Task: estimate the r²SCAN molecular dynamics result for the recoil ejection of H from the surface of AlN(0001) with OH on three in four of the top Al atoms and H2O on the rest (PKA: outermost H with 1 H–O bond to the surface, E_PKA = 6.205 eV, direction: outward normal, cell: 1.00 nm², temperature: 0 K, one trajectory).
Answer: greatest force pulling the H back 5.69 eV/Å, rise of the H at the greatest force 0.62 Å, angle of its flight from the normal (as the H comes clear) 52 degrees, kinetic energy of its lateral motion (as the H comes clear) 0.43 eV, kinetic energy of the slab (as the H comes clear) 0.14 eV and largest displacement in the slab (as the H comes clear) 0.36 Å

Task: estimate the r²SCAN ΔSCF on r²SCAN+rVV10 geometries result for a surface Si atom (bonded to 3 N, and to Xe of the adsorbate; 0.4 Å below the adsorbate-free surface's top heavy atom) beside reacted XeF2 (split into Xe (on Si) and 2 × F (on Si)) on bare β-Si3N4(0001) (coverage 0.67 per nm²) (remark: its lab check passed, but had no case like this; the surface is metastable, as it has a lower form; other products may be lower; less sure, as electrons probably drifted into a level that the hole pulls down).
Answer: core-level Si 2p3/2 binding energy (from the vacuum level of the adsorbate-free surface, calibrated to one measured line) 107.24 eV, core-level Si 2p3/2 binding-energy shift (relative to the substrate's own line) 0.43 eV and final-state (screening) part of the Si 2p3/2 shift (relative to the substrate's own line) -0.19 eV

Q: What does LAK on r²SCAN geometries give for a Ga atom (bonded to 4 O at 1.85 to 1.90 Å) (the lower in coupling of 2 such) in amorphous indium gallium oxide with an atomic In:Ga ratio of 1:1 (quenched structure 7, no defects) (remark: such values missed their lab check; a learned potential made the glass)?
A: The quadrupole coupling C_Q of ⁷¹Ga is 12.7 MHz.

Task: estimate the r²SCAN+rVV10 result for polar orthorhombic (Pca21) ZrO2 with La on 6.25% of the cation sites and compensating vacancies on 1.56% of the O sites ((001) film at -2% biaxial strain, one quasi-random Zr30La2O63 cell, uniform polarization reversal through the tetragonal structure) (remark: not checked against measurements; the tetragonal structure is distorted; the reversed state isn't stable).
Answer: barrier to reach the tetragonal phase 36.6 meV per formula unit